Calculated properties

Calculations on Ag₂NiBa₆ in P2₁/c, monoclinic with r2SCAN yield a mean Bader basin volume (Ba) of 43.0 Å³, a mean Bader basin volume (Ni) of 35.7 Å³ and a mean Bader basin volume (Ag) of 52.6 Å³.